Simulation summary

a free-standing (110) film of 8 cation layers cut from tetragonal (P42/nmc) ZrO2 (indexed on a 3.6 × 3.6 × 5.2 Å cell, bare) was studied in one-shot HSE06 on r2SCAN+rVV10 orbitals and geometries (remark: not checked against measurements; it may have no barrier to the lower form; only metastable), where its E_surf (mean of both faces) equals 1.69 J/m² and its excess energy over the monoclinic bulk crystal (space group P21/c) equals 445.7 meV per cation.
a free-standing (110) film of 5 cation layers cut from polar orthorhombic (Pmn21) HfO2 (indexed on a 3.4 × 5.1 × 3.8 Å cell, with 1 HF taken up on each face per 47 Å² cell) was studied in LDA on r2SCAN+rVV10 geometries (remark: not checked against measurements), where its E_surf (mean of both faces, relative to the crystal and free HF at 0 K) equals 0.74 J/m², its energy measured from the monoclinic (P21/c) bulk and a reservoir of free HF at 0 K equals 317.2 meV per cation, its parent-crystal ΔE vs. bulk monoclinic (P21/c) equals 101.0 meV per cation and its adsorption energy per HF relative to the bare film (negative if favorable) equals -2.435 eV.
Within one-shot HSE06 on r2SCAN+rVV10 orbitals and geometries, a free-standing (100) film of 6 cation layers cut from antipolar orthorhombic (Pbca) Hf0.5Zr0.5O2 (indexed on a 10.0 × 5.2 × 5.1 Å cell, Hf and Zr in alternate planes, with 1 × (O replaced by 2 F) on each face per 27 Å² cell) (remark: not checked against measurements) is found to have an E_surf (mean of both faces, relative to the crystal and free HF and H2O at 0 K) of 0.36 J/m², a formation energy relative to bulk monoclinic P21/c and gas-phase HF and H2O at 0 K of 154.5 meV per cation, a parent-crystal ΔE vs. bulk monoclinic (P21/c) of 54.8 meV per cation, a ΔE_rxn per O exchanged for 2 F (clean-slab reference, HF consumed, H2O formed, negative if favored) of -2.461 eV and an ionisation energy change ΔIE from the bare film (bulk band-edge reference, two-face average) of 1.18 eV.